First-principles data

* C$_{15}$H$_8$O$_4$ in P$\bar{1}$, no. 2: r2SCAN+rVV10 mean Bader charge (C) 0.22 e, mean Bader charge (H) 0.17 e, mean Bader charge (O) -1.18 e